Formula  Symmetry  System  Functional  Remark  Result
SrZn2P2  P-3m1  holes  r²SCAN + SOC  The undoped crystal's own electrons and holes change the coefficient by 10 μV/K or more up to 10¹⁸ per cm³ at 900 K, and the second set's often at heavier doping and lower temperature too. Those values hang on the gap, and on giving electrons and holes the same relaxation time. r2SCAN usually makes a gap too narrow. HSE06 gives these bands a gap of 1.45 eV  S (300 K, doping 1e+18 cm⁻³) 449 uV/K; S (300 K, doping 1e+19 cm⁻³) 259 uV/K; S (300 K, doping 1e+20 cm⁻³) 103 uV/K; S (300 K, doping 1e+21 cm⁻³) 35 uV/K
BaSi2P2  P42mc  electrons  r²SCAN + SOC  The undoped crystal's own electrons and holes change the coefficient by 10 μV/K or more up to 10¹⁸ per cm³ at 900 K, and the second set's often at heavier doping and lower temperature too. Those values hang on the gap, and on giving electrons and holes the same relaxation time. r2SCAN usually makes a gap too narrow. HSE06 gives these bands a gap of 1.33 eV  S (300 K, doping 1e+18 cm⁻³) -550 uV/K; S (300 K, doping 1e+19 cm⁻³) -354 uV/K; S (300 K, doping 1e+20 cm⁻³) -175 uV/K; S (300 K, doping 1e+21 cm⁻³) -46 uV/K
silver pyrosulfate (Ag2S2O7)  P-1  p-type carriers  HSE06 + SOC  The holes are so heavy that they may hop rather than move in bands, which the calculation assumes  S (300 K, doping 1e+18 cm⁻³) 723 uV/K; S (300 K, doping 1e+19 cm⁻³) 525 uV/K; S (300 K, doping 1e+20 cm⁻³) 328 uV/K; S (300 K, doping 1e+21 cm⁻³) 142 uV/K
HZO (HfZrO4)  P21  CB electrons  HSE06 + SOC  -  S (300 K, doping 1e+18 cm⁻³) -708 uV/K; S (300 K, doping 1e+19 cm⁻³) -510 uV/K; S (300 K, doping 1e+20 cm⁻³) -318 uV/K; S (300 K, doping 1e+21 cm⁻³) -147 uV/K
LiBaB3S6  Cc  CB electrons  r²SCAN + SOC  -  S (300 K, doping 1e+18 cm⁻³) -663 uV/K; S (300 K, doping 1e+19 cm⁻³) -465 uV/K; S (300 K, doping 1e+20 cm⁻³) -268 uV/K; S (300 K, doping 1e+21 cm⁻³) -78 uV/K
rubidium disilicate (Rb2Si2O5)  C2/c  p-type carriers  HSE06 + SOC  The holes are so heavy that they may hop rather than move in bands, which the calculation assumes  S (300 K, doping 1e+18 cm⁻³) 707 uV/K; S (300 K, doping 1e+19 cm⁻³) 508 uV/K; S (300 K, doping 1e+20 cm⁻³) 310 uV/K; S (300 K, doping 1e+21 cm⁻³) 115 uV/K
AgBiF4  P4/mmm  CB electrons  HSE06 + SOC  -  S (300 K, doping 1e+18 cm⁻³) -424 uV/K; S (300 K, doping 1e+19 cm⁻³) -232 uV/K; S (300 K, doping 1e+20 cm⁻³) -79 uV/K
alpha-boron  -  p-type carriers  HSE06 + SOC  -  S (300 K, doping 1e+18 cm⁻³) 386 uV/K; S (300 K, doping 1e+19 cm⁻³) 198 uV/K; S (300 K, doping 1e+20 cm⁻³) 63 uV/K